r²SCAN predicts that the (110) surface of K2NdAs5O15 [Cc] (remark: may be polar) has a surface energy of 0.6 J/m2.
r²SCAN gives the (20-21) surface of Zr9Mo4B [P63/mmc] a surface energy of 2.1 J/m2.
r²SCAN gives the (100) surface of Ta3Be2 [P4/mbm] a surface energy of 3.1 J/m2.
r²SCAN+rVV10 predicts that a (001) slab of Ag2MgSnS4 [No. 111] (remark: may be polar) has a surface energy of 1.2 J/m2.